Calculated properties

ωB97M-V//ωB97X-D3(BJ) predicts that gaseous IrCl3(NH2) (name: amidotrichloroiridium) has an E_el(quartet) − E_el(doublet) of 0.18 eV. r²SCAN predicts that Ar trapped at a vacancy in Cu (space group Fm-3m) (Ar next to 12 Cu) has a nearest Ar–Cu separation of 2.68 Å and an Ar offset from the closest perfect-lattice Cu position (a vacancy) of 0.00 Å. r²SCAN + spin-orbit coupling predicts that SrAg5 (space group P6/mmm, no. 191) (remark: not checked against measurements) has a resistivity–mean free path product for transport along a, constant-λ approximation of 15.4 ×10⁻¹⁶ Ω m², a ρ₀λ product along c (constant mean free path approximation) of 8.30 ×10⁻¹⁶ Ω m² and a direction-averaged ρ₀λ product (constant mean free path approximation) of 12.0 ×10⁻¹⁶ Ω m². rev-vdW-DF2//r²SCAN+rVV10 gives tetrakis(dimethylamido)hafnium adsorbed on a full inhibitor layer of methoxytrimethylsilane (bound by SiMe3(OMe) + H* → SiC3H9* + CH4O; 2.5 per nm²) on amorphous HfO2 with 6.7 OH/nm² (1.19 nm² supercell) (remark: not checked against measurements; one patch of a glass that a learned potential made) an adsorption energy for molecular (undissociated) adsorption, negative if favorable of -0.70 eV. scalar-relativistic PBE0 gives a pair of neutral N and Ar atoms in vacuum (most stable electronic state found, E = 0 for the dissociated atoms) (remark: not checked against measurements) an E_int at R = 0.1 Å of 9424.3 eV, an E_int at R = 0.125 Å of 6627.2 eV, an E_int at R = 0.15 Å of 4906.1 eV, an E_int at R = 0.2 Å of 2938.1 eV, an E_int at R = 0.25 Å of 1870.3 eV and an E_int at R = 0.3 Å of 1242.4 eV. r²SCAN+rVV10 predicts that the etch step *PtO + *O → PtO2(g) (the Pt is an adatom, and takes O from the terrace) on Pt(111) with a terrace O density of 8.4 per nm² (1.07 nm² surface cell) (remark: the saddle may be that of another motion) has an interatomic Pt-O distance in the activated complex (bond made by the reaction) of 3.01 Å, a Pt–O separation at the saddle point (shortest of 3 bonds broken in the reaction) of 1.94 Å, a length of the longest of 3 scissile Pt-O bonds in the transition-state geometry of 2.77 Å and a lower-bound estimate of the imaginary harmonic frequency at the transition state of 99 cm-1. RPBE + dilute-defect thermodynamics gives an Al monovacancy in Zr3Al (space group Pm-3m, no. 221) (remark: the same calculation in r2SCAN missed its lab check on diffusion in compounds) an effective formation energy at 300 °C in the stoichiometric crystal of 2.15 eV, an apparent defect formation energy at 300 °C, 0.2 at.% excess Al of 2.74 eV and an apparent defect formation energy at 300 °C, 0.2 at.% excess Zr of 1.55 eV. r²SCAN+rVV10 predicts that Al0.75Sc0.25N, layered hexagonal, buckling suppressed by constraint, In dopant on 16.7% of cation sites (0 GPa, Al28Sc12In8N48 quasirandom supercell, single configuration) has an average effective coordination number of N of 4.4 and a mean bond distance of N to its bonded neighbours of 2.031 Å. r²SCAN-D4/SMD//B3LYP-D4 with no outer waters predicts that the aqueous half-reaction [RuOF4(H2O)] + 2 H⁺ + 2 e⁻ ⇌ [RuF4(H2O)2] (remark: the same calculation in ωB97M-V/SMD missed its lab check; the method's mean absolute error on like measurements is 0.26 V) has a standard reduction potential vs. SHE of 1.34 V. HSE06 at r²SCAN's lattice predicts that a C atom occupying an O lattice site in ZnO (charge -1, Cs symmetry, local vibrational mode: the 2nd highest of 3, mainly a stretch of Zn-C) (remark: its lab check passed, but had no case like this; may lie within the host's longitudinal optical band) has a mode frequency (harmonic) of 608 cm-1. ωB97M-V//PBE0-D3(BJ) gives the gas-phase reaction Sb(OEt)3 → Sb(OEt)2 + OEt (remark: not checked against measurements) a BDE at 298 K of 316.0 kJ mol⁻¹, a reaction free energy at 298 K and 1 bar of 259 kJ mol⁻¹, a reaction free energy at 500 K and 1 bar of 219 kJ mol⁻¹ and a reaction free energy at 700 K and 1 bar of 179 kJ mol⁻¹. B3LYP-D4/C-PCM with no outer waters gives the [Hf(C2H4NO2)2(OH)2(H2O)] species in an aqueous medium (pentagonal bipyramidal, singlet, ligand bound by 2 amine N and 2 carboxyl O; ligand, in any protonation state: glycinate) a shortest Hf–O bond distance to the ligand's carboxyl O of 2.164 Å, a maximum Hf–O(carboxyl) bond distance of 2.208 Å, a shortest bond length from Hf to the ligand's amine N of 2.356 Å, a longest bond length from Hf to the ligand's amine N of 2.396 Å, a shortest hafnium–hydroxide bond length of 2.005 Å and a maximum Hf–OH bond distance of 2.012 Å. RPA+rSE@PBEsol//r²SCAN+rVV10 predicts that SiMe3(OMe) adsorbed on dried amorphous SiO2, with strained, exposed Si and 1.4 free OH per nm² (not dissociated, surface concentration 0.69E14 cm-2) (remark: not checked against measurements; one small patch, and a learned potential made the glass; the surface is metastable, as it has a lower form) has an electronic adsorption energy ΔE_ads, exothermic negative of -1.52 eV. HSE06 on r²SCAN geometries gives an O atom (bonded to 4 In; 2.79 Å from the defect) at interstitial H (charge -1; as H on metal; nearest metals In at 1.9 Å, In at 2.2 Å, In at 2.6 Å, In at 3.2 Å and In at 3.3 Å) in a-InGaZnO (In:Ga:Zn = 10:1:1) (remark: such values missed their lab check; a learned potential made the glass; usually not the lowest form at this charge) an oxygen-17 quadrupolar coupling C_Q of 2.38 MHz. optB88-vdW//r²SCAN+rVV10 predicts that the reaction Hf(NEtMe)4 → C12H31HfN4* + H* (by C-H scission; Hf(NEtMe)4 = tetrakis(ethylmethylamido)hafnium) at a full inhibitor layer of aniline (bound by aniline → C6H6N* + ½ H2; 2.0 per nm²) on W (110), bare (1.48 nm² supercell) (remark: not checked against measurements) has a reaction energy from the separated reactants to the adsorbed products of -1.30 eV. RPBE-D3//r²SCAN+rVV10 predicts that HfCl4 on GaN(0001), top Ga atoms three-quarters OH-terminated and one-quarter H2O-terminated (not dissociated, surface concentration 0.95E14 cm-2) (remark: not checked against measurements; the slab has an unscreened polarization field; the surface is metastable, as it has a lower form; a bond of the surface opens) has an electronic adsorption energy ΔE_ads, exothermic negative of -1.44 eV. CCSD(T)//ωB97X-D3(BJ) predicts that the gas-phase dissociative electron attachment e⁻ + SiClI3 → SiI3 + Cl⁻ (remark: not checked against measurements) has a minimum energy thermochemically required for the reaction at 0 K of 0.73 eV. rev-vdW-DF2 gives dissociation of adsorbed SiClF into SiCl* and F* on Si-terminated Mo5Si3(110) a length of the breaking F-Si bond in the transition state of 2.51 Å, a TS imaginary mode frequency with a frozen slab (absolute value) of 42 cm-1, a Q_ads^TS (Bader, net) of -0.81 e and an E_ZPE(TS) − E_ZPE(IS) of -0.02 eV. r²SCAN with semicore states gives an O atom (bonded to 3 Ga at 1.88 to 1.99 Å) in amorphous Ga2O3 (defect-free, quenched sample 3) (remark: such values missed their lab check; a learned potential made the glass) an oxygen-17 quadrupolar coupling C_Q of 6.39 MHz. rev-vdW-DF2 predicts that the reaction (Cp)* → CHCHCHCHCH* on Al-terminated θ-CuAl2(001) (remark: this method missed its lab check) has a barrier height from the adsorbed reactant to the transition state of 1.49 eV. r²SCAN ΔSCF on r²SCAN+rVV10 geometries gives a C atom (in C8H8O2Ru; bonded to 2 H and 2 C; one of 2 alike) of the adsorbed product of the step Ru(chd)(CO)3 → Ru(chd)(CO)2* + CO (chd = 1,3-cyclohexadiene) on hydroxylated α-Al2O3(0001), with 15.3 bridging OH per nm² (coverage 0.73 per nm²) (remark: its lab check passed, but had no case like this; the product may have lower forms) a binding energy E_b of the carbon 1s level with respect to the vacuum level of the surface without adsorbates (calibrated to one measured line) of 289.23 eV. PBEsol predicts that the Mo monomer on Ru(0001) with a quarter of the first-layer atoms replaced by Ag (remark: not checked against measurements; the added element's arrangement is assumed) has a surface migration energy by the hopping mechanism, easiest direction of 2.204 eV and a barrier for replacement of a surface-layer atom by the adatom (exchange process) of 2.227 eV. r²SCAN ΔSCF on r²SCAN+rVV10 geometries gives an I atom (in HISi; bonded to Si, and to Ir of the surface) of reacted SiH2I2 (split into HISi (on Ir and O), OH (with O from the slab, with no bond to the surface) and I (on Ir)) on Ir(111) with one fcc-bound O atom per four top-layer Ir atoms (2×2 periodicity) (0.98 nm⁻² coverage) (remark: its lab check passed, but had no case like this; other products may be lower) an I 3d5/2 core-level binding energy (CLBE, Fermi-level reference, aligned to one measured peak) of 619.36 eV. HSE06 on r²SCAN geometries predicts that Nb-doped In2O3 (Ia-3, 6.25% of In sites substituted, 1.9×10²¹ cm⁻³) (charge-neutral periodic doping, site bonded to 6 oxygen atoms, cell fixed to the undoped r2SCAN lattice, dopant site symmetry 2, no spin-orbit interaction) (remark: this method missed its lab check; another form is close in energy, and other methods may prefer it) has a theoretical Δ(E_C − E_V) on doping for the host-like band edges of 0.040 eV.